formula; symmetry; case; functional; bond distance r_Mo–C (bond with the largest elongation, ε_tensile = 12.5%) [angstrom]; bond distance r_Mo–C (bond with the largest elongation, ε_tensile = 13.8%) [angstrom]; bond distance r_Mo–C (bond with the largest elongation, ε_tensile = 15%) [angstrom]; bond distance r_Mo–C (bond with the largest elongation, ε_tensile = 15.3%) [angstrom]; bond distance r_Mo–C (bond with the largest elongation, ε_tensile = 15.6%) [angstrom]; bond distance r_Mo–C (bond with the largest elongation, ε_tensile = 16.2%) [angstrom]
orthorhombic molybdenum hemicarbide; Pbcn, #60; ζ-Fe2N-type structure, axes a < c < b, in tension along [100], other stresses relaxed; DFT (r2SCAN); 2.150; 2.156; 2.163; 2.166; 2.168; 2.171